## m-hafnia, complex formed by a Si substitutional on Hf and an Y substitutional on Hf, charge -1, C1 symmetry, local vibrational mode: the 3rd highest of 3, mainly a stretch of O-Si
PBEsol at r²SCAN's lattice results
remark: its lab check passed, but had no case like this; the structure may be metastable in r2SCAN; may lie within the host's longitudinal optical band
mode frequency (harmonic): 822 cm⁻¹

## InGaZnO₄ in a low-density amorphous state at 4.75 g/cm³, O atom (bonded to 1 In, 1 Ga and 1 Zn; 2.79 Å from the defect) at an O vacancy holding one H (charge +1; as H on metal; the missing O was bonded to 2 In and 1 Ga; nearest metals Ga at 1.8 Å, In at 2.3 Å, In at 2.7 Å, Zn at 3.2 Å and In at 3.5 Å)
LAK on r²SCAN geometries results
remark: such values missed their lab check; a learned potential made the glass
C_Q (e²qQ/h) of ¹⁷O: 5.19 MHz